individual nickel adatom on the surface of monolayer 1T-ZrS2 by r2SCAN+rVV10 => d_min(adatom–S) at the lowest-energy adsorption site 2.16 Å, z_ad − z_top(clean) at the lowest-energy site 0.31 Å, q_Bader at the most stable adsorption site 0.27 e, magnitude of the adatom's Hirshfeld magnetic moment (spin only) at the lowest-energy site 0.00 μ_B
isolated Ga atom on a single MoS2 layer by r2SCAN+rVV10 (remark: may depend on the cell and k-mesh) => d_min(adatom–S) at the lowest-energy adsorption site 2.65 Å, z_ad − z_top(clean) at the lowest-energy site 1.89 Å, q_Bader at the most stable adsorption site 0.67 e, magnitude of the adatom's Hirshfeld magnetic moment (spin only) at the lowest-energy site 0.01 μ_B
isolated Hf atom on a single WS2 layer by r2SCAN+rVV10 (remark: the adatom is metastable, as it's lower once it enters or rearranges the surface; functionals disagree on its spin) => d_min(adatom–S) at the lowest-energy adsorption site 2.44 Å, z_ad − z_top(clean) at the lowest-energy site 1.65 Å, q_Bader at the most stable adsorption site 1.08 e, magnitude of the adatom's Hirshfeld magnetic moment (spin only) at the lowest-energy site 2.05 μ_B